beta-silicon nitride in P63/m, Pb-for-Si substitution (Pb_Si), neutral charge state
functional: HSE06 hybrid DFT
remark: its small supercell probably lowers the symmetry
Pb-N bond length (3 nearest N atoms): 2.03 Å
spring constant along the Pb–N axis for each of the 3 nearest N atoms: 17.1 eV/Å²
separation between lead and its 4th closest neighboring nitrogen atom: 2.05 Å
Pb–N stretching force constant for the 4th nearest N atom: 15.3 eV/Å²